First-principles data

potassium nonachloroditungstate(III) (K3W2Cl9) (space group P63/m, No. 176) was studied in HSEsol, where its calculated energy band gap equals 2.2 eV.
Within r²SCAN+rVV10, MgMn2Ni6 (space group Fmmm) is found to have a largest local moment of 3.61 μB, a saturation magnetization of 1.20 T, a magnitude of the spin polarisation P at the Fermi energy of 51 % and a lowest energy among non-FM spin configurations, referenced to FM of 6 meV per magnetic atom.
HfO6Th2 (space group P-3m1, No. 164) was studied in DFT (r2SCAN), where its heat of formation equals -4.0 eV per atom.
Br2P4Si4Zn (space group R-3m, No. 166) was studied in DFT (r2SCAN), where its magnetization M equals 0.0 μB per atom.